Calculated properties

trigonal Be5Cd3S4Se4 (space group P3m1) by MACE-MPA-0 (machine-learned potential) -> volume 20.0 Å³/atom
monoclinic Al2Se5 (space group C2/m) by HSE06+D3 -> volume 25.7 Å³/atom
orthorhombic ordered Al0.5Ga0.5B2 (space group Immm) by PBEsol -> volume 9.0 Å³/atom
cubic Al2Np (space group Fd-3m) by LDA -> volume 18.1 Å³/atom